DFT results

compound & system & theory & remark & result \\
\hline
interstitial O near the interface of SiO2 on Si(001) (model 3) & 2.4 Å into the amorphous SiO2 from interface 1, bonded to 2 Si at charge 0, bonded to 2 Si at charge -2 & hybrid DFT (HSE06) & one site in one model; the defect moves or rebonds away from this site; its depth differs with its charge & net spin moment (charge state -1) 1 μB; length of the O atom's shortest bond, to Si (charge state -1) 1.580 Å; intrinsic atomic orbital (IAO) charge of the O atom (charge state -1) -0.90 e; largest Hirshfeld spin of one atom, on O (charge state -1) 0.81 μB \\
N_3≡Ge configuration, Ge substituting for the dangling-bond Ga, near the interface of SiO$_2$ on the polar Al$_{0.25}$Ga$_{0.75}$N faces & depth 0.5 Å in Al$_{0.25}$Ga$_{0.75}$N from interface 1 between metal-polar (0001) Al$_{0.25}$Ga$_{0.75}$N and SiO$_2$ & hybrid DFT (HSE06) & one site in one model & net spin moment (charge state 0) 0.00 μB; length of the Ge atom's shortest bond, to N (charge state 0) 2.075 Å; intrinsic atomic orbital (IAO) charge of the Ge atom (charge state 0) 0.70 e \\
Sb on W's site in free-standing monolayer 2H-WS2 & - & hybrid DFT (HSE06) & the spin is unsure; such sites, shapes and spins missed their lab check & net spin moment (charge +1) 2 μB \\
C on O's site with added H near the interface of amorphous SiO2 on amorphous InGaZnO4 & 1.7 Å into the amorphous InGaZnO4 from interface 1 & hybrid DFT (HSE06) & one site in one model & net spin moment (charge state +2) 1 μB; largest Hirshfeld spin of one atom, on C (charge state +2) 0.52 μB \\